- Cu in Fm-3m, #225, atomic silicon adsorbed on the (111) surface, Si* on the hcp site in the middle of the terrace (CN = 3 to terrace Cu), one adsorbate per 7.6 Å step length, non-reconstructed (332) vicinal slab, 11.7 Å terraces, close-packed B-step with a triangular microfacet: DFT-PBEsol Δz above the unrelaxed top layer of the terrace 1.66 angstrom, d_min(Si-Cu) 2.26 angstrom
- (101)-oriented α-cristobalite SiO2 with a single-silanol surface concentration of 4.9 × 10¹⁴ cm⁻², C atom (in C9H23HfN2O; bonded to 3 H and N; 3.0 Å above the adsorbate-free surface's top heavy atom) of the adsorbed product of the step O-Hf(NEtMe)3* + iPrOH → O-Hf(NEtMe)2(OiPr)* + HNEtMe (earlier: Hf(NEtMe)4 binds at O-H and loses NEtMe as HNEtMe), surface coverage 0.61 nm⁻²: PBEsol ΔSCF on r²SCAN+rVV10 geometries (remark: not checked against measurements; the product may have lower forms) C 1s CLS referenced to C bonded to 3 H and N in free Hf(NMeEt)4, average of 4 like atoms 0.21 eV